CCSD(T) with measured sublimation enthalpies predicts that the reaction RuCp2(g) + 45/4 O2(g) → Ru(s) + 10 CO2(g) + 5/2 H2(g) + 5/2 H2O(g) has a reaction enthalpy at 298 K of -49.04 eV.

ωB97M-V with measured sublimation enthalpies predicts that the reaction of WCl6 gas with 6 Zn(C2H5)2 gas to form solid tungsten, 6 Zn(C2H5)Cl(g), 6 C2H4(g) and 3 H2(g) (remark: this method missed its lab check) has a reaction enthalpy at 298 K of -2.09 eV.

ωB97M(2) with measured sublimation enthalpies predicts that the reaction Ir(CH2CHCHCH2)Cp(g) + 4/3 O3(g) → Ir(s) + CpH(g) + 5/6 CH2CHCHCH2(g) + 2/3 CO2(g) + 4/3 O2(g) (remark: the same calculation in ωB97M-V missed its lab check) has a reaction enthalpy at 298 K of -4.77 eV.

ωB97M-V with measured sublimation enthalpies and rev-vdW-DF2's formation energy of the solid gives the reaction Ni(iPr-amd)2(g) + 2 SiH2I2(g) → NiSi2(s) + 2 CH3CH(CH3)NCHCH3(g) + 2 C2H2(g) + 2 HCN(g) + 3 H2(g) + 4 HI(g) (iPr-amd: N,N'-diisopropylacetamidinate) (remark: this method missed its lab check) a reaction enthalpy at 298 K of 9.31 eV.